DFT results

Formula	Symmetry	Method	Result
Ba3Pd4Al4	Immm	r²SCAN	d_NN(Pd–Al) 2.70 angstrom; d_NN(Ba–Pd) 3.02 angstrom
monoclinic Y6C2PS3	C2/m	r²SCAN	S 3p-band center vs. E_F (occupied states) -4.66 eV
orthorhombic SnHfPt2	Cmcm	r²SCAN	average QTAIM atomic volume of Pt 22.0 Å^3; average QTAIM atomic volume of Hf 12.6 Å^3; average QTAIM atomic volume of Sn 18.8 Å^3
C13H8CuN7S	P21/m	r2SCAN+rVV10	average QTAIM atomic volume of Cu 13.1 Å^3; average QTAIM atomic volume of C 9.4 Å^3; average QTAIM atomic volume of N 14.7 Å^3; average QTAIM atomic volume of H 5.8 Å^3; average QTAIM atomic volume of S 27.7 Å^3
CsNH2SO3	Pnma	r²SCAN	V_zz at the Cs nucleus -3.66 ×10²¹ V/m²; asymmetry parameter η of the Cs EFG tensor 0.66; size of the Cs NMR quadrupolar coupling C_Q 0.303 MHz; max. NQR freq. (Cs) 0.062 MHz; V_zz at the N nucleus -9.04 ×10²¹ V/m²; asymmetry parameter η of the N EFG tensor 0.30
rhombohedral ScAuO2	R-3m	r²SCAN	dE_g/dP -8.3 meV/GPa; computed band gap volume deformation potential 1.17 eV; computed change in the smallest direct energy gap per unit volumetric strain 2.87 eV; bulk modulus −V(∂P/∂V) 142 GPa
NiPtP	Pmn21	r²SCAN	3d-projected local density of states at the Fermi level per eV per nickel atom 0.52; 5d-projected local density of states at the Fermi level per eV per platinum atom 0.17; 3p-projected local density of states at the Fermi level per eV per phosphorus atom 0.26
Ti2Mn4Al3C3	C2/c	r²SCAN	plasma energy ħω_p 1.88 eV; r.m.s. Fermi speed 2.04 ×10⁵ m/s; ρ_0λ product 31.6 ×10⁻¹⁶ Ω m²; minimum plasma frequency 1.13 eV; max. plasma freq. 2.19 eV; ρ_0λ along the best axis 24.9 ×10⁻¹⁶ Ω m²